First-principles data

polar orthorhombic ZrO2 (space group Pca2_1) with 12.5% of the cations replaced by Y and 6.25% by W, zero pressure, one Zr26Y4W2O64 SQS by r2SCAN+rVV10 -> Z*(Y), mean 4.07 e, Z*(Zr), mean 5.38 e, Z*(W), mean 6.62 e, Z*(O), mean -2.65 e
Y-doped m-HfO2 (P21/c), 6.25 cat% Y, with 1.56% compensating O vacancies, zero pressure, one Hf30Y2O63 SQS by r2SCAN+rVV10 -> Z*(Y), mean 3.91 e, Z*(Hf), mean 5.10 e, Z*(O), mean -2.55 e
polar orthorhombic (Pca21) ZrO2 with Y on 6.25% of the cation sites and compensating vacancies on 1.56% of the O sites, (111) film at +2% biaxial strain, one quasi-random Zr30Y2O63 cell by r2SCAN+rVV10 -> Z*(Y), mean 3.98 e, Z*(Zr), mean 5.34 e, Z*(O), mean -2.67 e
Y,Sc-codoped polar orthorhombic (Pca2_1) HfO2 with Y on 3.12% and Sc on 3.12% of the cation sites and compensating vacancies on 1.56% of the O sites, zero pressure, one Hf30YScO63 SQS by r2SCAN+rVV10 -> Z*(Y), mean 3.98 e, Z*(Hf), mean 5.17 e, Z*(Sc), mean 3.80 e, Z*(O), mean -2.59 e
monoclinic (P21/c) HfO2 with Y on 6.25% of the cation sites and compensating vacancies on 1.56% of the O sites, clamped to the polar phase's (001) plane at +2% biaxial strain, in its own lowest orientation, one quasi-random Hf30Y2O63 cell by r2SCAN+rVV10 -> Z*(Y), mean 3.91 e, Z*(Hf), mean 5.10 e, Z*(O), mean -2.56 e
monoclinic (P21/c) Hf0.5Zr0.5O2 with Y on 12.5% of the cation sites and compensating vacancies on 3.12% of the O sites, clamped to the polar phase's (001) plane at -2% biaxial strain, in its own lowest orientation, one quasi-random Hf14Zr14Y4O62 cell by r2SCAN+rVV10 -> Z*(Y), mean 3.96 e, Z*(Hf), mean 5.12 e, Z*(Zr), mean 5.18 e, Z*(O), mean -2.58 e
Y-doped tetragonal (P42/nmc) ZrO2 with Y on 12.5% of cation sites and compensating vacancies on 3.12% of O sites, zero pressure, one Zr28Y4O62 SQS by r2SCAN+rVV10 -> Z*(Y), mean 3.98 e, Z*(Zr), mean 5.39 e, Z*(O), mean -2.69 e
Y-doped m-Hf0.5Zr0.5O2 (P21/c), 12.5 cat% Y, with 3.12% compensating O vacancies, zero pressure, one Hf14Zr14Y4O62 SQS by r2SCAN+rVV10 -> Z*(Y), mean 3.93 e, Z*(Hf), mean 5.11 e, Z*(Zr), mean 5.18 e, Z*(O), mean -2.58 e
tetragonal HfO2:Y,Ta (P42/nmc, 6.25% Y and 6.25% Ta relative to all cations), zero pressure, one Hf28Y2Ta2O64 SQS by r2SCAN+rVV10 (remark: the tetragonal cell is distorted, and is tetragonal only on average) -> Z*(Y), mean 4.00 e, Z*(Hf), mean 5.27 e, Z*(Ta), mean 6.18 e, Z*(O), mean -2.62 e
polar orthorhombic (Pca21) ZrO2 with Y on 18.8% of the cation sites and compensating vacancies on 4.69% of the O sites, zero pressure, one Zr26Y6O61 SQS by r2SCAN+rVV10 (remark: the polar phase is strongly distorted; a more distorted form of the stress-free polar phase is lower) -> Z*(Y), mean 3.93 e, Z*(Zr), mean 5.28 e, Z*(O), mean -2.64 e
polar orthorhombic HfO2 (space group Pca2_1) with 6.25% of the cations replaced by Y and 6.25% by Nb, zero pressure, one Hf28Y2Nb2O64 SQS by r2SCAN+rVV10 -> Z*(Y), mean 4.00 e, Z*(Hf), mean 5.23 e, Z*(Nb), mean 6.16 e, Z*(O), mean -2.60 e
ZrO2:Y (monoclinic P21/c, 12.5 cat.% Y, compensating V_O at 3.12% of O sites, dopants sequentially filling adjacent cation planes ⊥ polar-phase c axis), σ = 0, Zr28Y4O62 supercell by r2SCAN+rVV10 -> Z*(Y), mean 3.95 e, Z*(Zr), mean 5.21 e, Z*(O), mean -2.61 e
monoclinic (P21/c) ZrO2 with Y on 3.12% of the cation sites and V on 3.12% of the cation sites, stress-free, one quasi-random Zr30YVO64 cell by r2SCAN+rVV10 -> Z*(Y), mean 3.99 e, Z*(Zr), mean 5.32 e, Z*(V), mean 5.62 e, Z*(O), mean -2.64 e
polar orthorhombic (Pca21) HfO2 with Y on 6.25% of the cation sites and Ta on 6.25% of the cation sites, (001) film at -2% biaxial strain, one quasi-random Hf28Y2Ta2O64 cell by r2SCAN+rVV10 -> Z*(Y), mean 4.02 e, Z*(Hf), mean 5.22 e, Z*(Ta), mean 6.19 e, Z*(O), mean -2.60 e
polar orthorhombic (Pca21) Hf0.5Zr0.5O2 with Y on 6.25% of the cation sites, Ge on 3.12% of the cation sites and compensating vacancies on 1.56% of the O sites, stress-free, one quasi-random Zr15Hf14Y2GeO63 cell by r2SCAN+rVV10 -> Z*(Y), mean 4.00 e, Z*(Hf), mean 5.22 e, Z*(Zr), mean 5.29 e, Z*(Ge), mean 4.00 e, Z*(O), mean -2.61 e
Y,Si-codoped polar orthorhombic (Pca2_1) HfO2 with Y on 6.25% and Si on 3.12% of the cation sites and compensating vacancies on 1.56% of the O sites, zero pressure, one Hf29Y2SiO63 SQS by r2SCAN+rVV10 -> Z*(Y), mean 3.99 e, Z*(Hf), mean 5.17 e, Z*(Si), mean 3.87 e, Z*(O), mean -2.57 e
polar orthorhombic (Pca21) Hf0.5Zr0.5O2 with Y on 6.25% of the cation sites and compensating vacancies on 1.56% of the O sites, (001) film, -2% biaxial strain, one Hf15Zr15Y2O63 SQS by r2SCAN+rVV10 -> Z*(Y), mean 4.00 e, Z*(Hf), mean 5.22 e, Z*(Zr), mean 5.30 e, Z*(O), mean -2.63 e
P42/nmc-phase HfO2 with 12.5% Y and 6.25% Ce cation substitution, compensated by vacancies on 3.12% of the O sites, zero pressure, one Hf26Y4Ce2O62 SQS by r2SCAN+rVV10 (remark: the tetragonal cell is distorted, and is tetragonal only on average) -> Z*(Y), mean 3.95 e, Z*(Hf), mean 5.23 e, Z*(Ce), mean 5.24 e, Z*(O), mean -2.62 e
monoclinic P21/c Hf0.5Zr0.5O2 co-doped with Y (6.25%) and Ta (6.25%) on the cation sublattice, zero pressure, one Hf14Zr14Y2Ta2O64 SQS by r2SCAN+rVV10 -> Z*(Y), mean 3.97 e, Z*(Hf), mean 5.19 e, Z*(Zr), mean 5.27 e, Z*(Ta), mean 6.27 e, Z*(O), mean -2.61 e